Calculated properties

compound, symmetry, system, method, energy of formation [eV]
Sr2LaInTe4, P2/m, "neutral Sr vacancy (V_Sr) (site 2 of 2), 32-atom host supercell, chemical potentials taken from the elemental phases", DFT (r2SCAN), 4.10